TASK run on Mg2HfZrN4 (magnesium hafnium zirconium nitride) in P2/m finished: hole conductivity effective mass (directional harmonic mean) = 0.498 m_0
r2SCAN+rVV10 run on HfPtS4 (hafnium platinum sulfide) in P2/m finished: hole conductivity effective mass (directional harmonic mean) = 0.660 m_0
DFT-r2SCAN run on NiZnGe6N6 in Fm-3m (remark: doubtful) finished: hole conductivity effective mass (directional harmonic mean) = 0.841 m_0
DFT-PBEsol run on TiSi2O6 in C2, +3.6% uniaxial strain along [010] finished: hole conductivity effective mass (directional harmonic mean) = 2.558 m_0, elastic strain energy = 2.648 meV per atom, stress along the uniaxial loading direction (positive for tension) = 1.504 GPa